DFT-HSE06 run on (101) bismuth niobate surface [I4_1/a], 9.6 Å film finished: ionization potential = 6.69 eV